crystal	space group	theory	bulk modulus B [GPa]
chalcopyrite MgSiP2	I-42d	r²SCAN+rVV10	80